Simulation summary

* Y3GaAl3N7 [Cm]: PET-MAD-S 1.6 (machine-learned potential) modulus of rigidity (Hill average) 44.83 GPa, aggregate Young's modulus Y (VRH) 122.2 GPa, frequency of the highest optical mode at Γ in the computed cell 762.8 cm^-1, isotropic Poisson ratio (VRH) 0.363, polycrystalline longitudinal sound velocity 6.782 km/s, transverse elastic wave velocity in the polycrystal 3.147 km/s
* CsCl-type CoSi [Pm-3m]: DFT (PBEsol) lattice parameter along the a axis 2.754 Å
* Pd4AuSn(010) surface [C2/m], film 7.9 angstroms in thickness: DFT-LDA (remark: doubtful: it includes the strain energy of another functional's geometry) surface energy per unit area 1.9 J m⁻²
* infinite-layer SrCuO2 [P4/mmm], O-site H (H_O), 1 in every 16 substituted: DFT (PBEsol) electronic density of states near the Fermi level (within about 0.4 eV) 0.177 states/eV per atom